Calculated properties

Compound; Space group; measured; Theory; Remark; Heat of formation [eV per atom]
ordered GdAs0.2Sb0.8; #139; -; DFT (PBEsol); -; -1.2
Sn2Bi2Te2S3; Cm; -; AM05; -; -0.2
FeRh2Zr3; #123; -; vdW-DF2; doubtful: it includes the strain energy of another functional's geometry; -0.5
Hf2N5Nb2V; #156; -; DFT (LDA); doubtful: it includes the strain energy of another functional's geometry; -1.8
ordered NiGe0.5Si0.5; #31; -; hybrid DFT (HSE06); doubtful: it includes the strain energy of another functional's geometry; -0.4
N2PtY2; #139; -; OFR2; doubtful: it includes the strain energy of another functional's geometry; -1.6
chalcopyrite As2CdSn; #122; formation enthalpy = -60.7 kJ/mol; DFT (PBEsol); -; -0.1
AlHfRu2; #166; -; DFT (r2SCAN); -; -0.8
GaIn2P2Sb; #8; -; DFT (PBEsol); -; -0.2
Mn3Zn2Al; Cmmm; -; DFT (PBEsol); -; 0.0
GaScO3; R3c; -; DFT (r2SCAN); -; -2.9
AuBi2Ga; #160; -; DFT (PBEsol); -; 0.2
MoNiPtW; #47; -; SCAN; -; -0.2
Cu2GeSr; #166; -; DFT (r2SCAN); -; -0.3
LaGa4; I4/mmm; -; MACE-MPA-0 (machine-learned potential); -; -0.5
Sc4GaN5; Immm; -; PET-OMAD-S (machine-learned potential); -; -1.7